## LiBiWO6 (Imma), on the lattice of LiSbWO6
r²SCAN results
average nearest-neighbor distance: 1.976 Å
mean distance between the bismuth site and the 6 closest atoms: 2.064 Å

## tetragonal perovskite PbTiO₃
GW (G0W0 from PBE) results
calculated Eg (direct): 4.541 eV

## CrSb (Cmcm)
DFT-LDA results
electronic density of states near the Fermi level (within about 0.4 eV): 0.624 states/eV per atom
spin polarisation in the vicinity of the Fermi level: 26.76 %
maximum local spin moment: 2.575 μB
lab value: CrSb (NiAs type, P63/mmc): ordered moment 2.8 μB (for Cr, neutron diffraction)

## Hg₈S₇Se (#156)
Stillinger-Weber (force field) results
elastic stiffness coefficient c44: 21.13 GPa

## NbMoS₃Se (#156), at 1.5 GPa
GFN1-xTB (tight binding) results
volume per atom: 16.8 Å³/atom

## In₂AsP (#115)
vdW-DF results
volume per atom: 24.6 Å³/atom

## CoAl (#166), biaxially strained by +1% in the (0001) plane, cell otherwise fixed
GGA-PBE results
average nearest-neighbor distance: 2.478 Å
minimum distance from Al to its nearest neighbors: 2.511 Å
maximum distance from Al to its first-shell neighbors: 2.871 Å

## SbGaP₂ (#156)
PBE+D3(BJ) results
mass density: 4.201 g cm⁻³
average nearest-neighbor distance: 2.431 Å
cell length a: 3.812 Å
c-axis length: 7.961 Å
d_avg (P site to first-shell neighbours): 2.466 Å

## Mn₃Fe₃SnGe (#187), at 2.5 GPa
GGA-PBEsol results
calculated band gap: 0.00 eV

## Sn3Sb4 (P63/m), at 4.5 GPa
HSE results
calculated band gap: 0.00 eV

## Ge4S2SeTe (Pm)
DFT-LDA results
electron effective mass m*: 0.20 m₀

## HfSi₂C₃ (#186)
HSE03 results
calculated band gap: 1.53 eV

## CrTi₄NbN₆ (#164), +1% strain along [0001], no Poisson relaxation
GGA-PBEsol results
average nearest-neighbor distance: 2.100 Å
minimum distance from Cr to its nearest neighbors: 2.057 Å
maximum distance from Cr to its first-shell neighbors: 2.057 Å

## ZnGaS₂Cl (#10)
MACE-MPA-0 (machine-learned potential) results
volume per atom: 21.6 Å³/atom

## cubic HfO₂ (#225)
GGA-PBE results
cell length a: 5.092 Å
mass density: 10.59 g cm⁻³
average nearest-neighbor distance: 2.205 Å
minimum distance from Hf to any other atom: 2.205 Å
lab value: a = 5.12 Å (fluorite), density 10.43 g/cm³ (cubic)

## C3Si (P-4m2), -1% biaxial strain in the (001) plane
GGA-PBEsol results
cell length a: 2.755 Å
c-axis length: 4.114 Å
mass density: 3.411 g cm⁻³
average nearest-neighbor distance: 1.674 Å
minimum distance from Si to its nearest neighbors: 1.823 Å
maximum distance from Si to its first-shell neighbors: 1.823 Å